{"formula": "TiN(111), with a full layer of O in the places of the next N, and H on one O in three", "case": "band of the bend of OH bonded to three Ti (mixed with the symmetric Ti-O stretch of O bonded to three Ti; the higher in wavenumber of 2 such; 3 modes per cell), 0.9 nm² cell", "xc": "r2SCAN+rVV10", "remark": "such values missed their lab check in r2SCAN+rVV10; an idealized termination", "harmonic vibrational frequency (intensity-weighted average) [cm⁻¹]": 672, "harmonic wavenumber after deuteration (H → D) [cm⁻¹]": 593}
{"formula": "MoO₂Br₂* + H* → MoO₂Br* + HBr* reaction on the tetragonal polymorph of MoSi₂, (110) surface, Mo/Si-terminated", "xc": "optB88-vdW//rev-vdW-DF2", "remark": "the same calculation in rev-vdW-DF2 missed its lab check; the saddle is mainly another motion than the bond's breaking", "transition-state energy relative to the separately adsorbed reactants [eV]": 1.55}
{"formula": "a-Al₂SiO₅", "case": "reaction Si-O + H2 → Si-H + H-O of one molecule with one Si-O bond, at one 1.62 Å bond picked as typical, with the attacked Si bonded to 5 O, and the leaving O to 1 Si and 2 Al at angles of 93° and 132° to the bond", "xc": "r2SCAN+rVV10", "remark": "this method missed its lab check on reaction energies; a learned potential made the glass; other bonds change too; the search is unsure in glasses with a metal; the attacked bond doesn't fully break", "Δ_rG at 25 °C and gas partial pressures of 1 bar each [eV]": 2.21, "Δ_rG at 400 °C and gas partial pressures of 1 bar each [eV]": 2.72, "Δ_rG at 900 °C and gas partial pressures of 1 bar each [eV]": 3.41}
{"formula": "dicobalt silicide (Co₂Si)", "sg": "Pnma", "case": "chemical (antisite) disorder, long-range order parameter 0.91, where 1 is ordered and 0 random, begun with parallel moments, atoms at rest, averaged over directions, two spin channels in parallel", "xc": "LDA + Kubo-Greenwood on PBEsol geometries", "remark": "not checked against measurements; may be somewhat high, as the method gives the perfect crystal a resistivity too; spin mixing could raise it; unreliable and perhaps mostly an artifact, as the method gives even the perfect crystal a sizable resistivity; the host has few or slow carriers, so it may be off severalfold; any ferromagnetism of this host is weak, and may not be real", "residual (zero-temperature) resistivity [micro-ohm cm]": 133}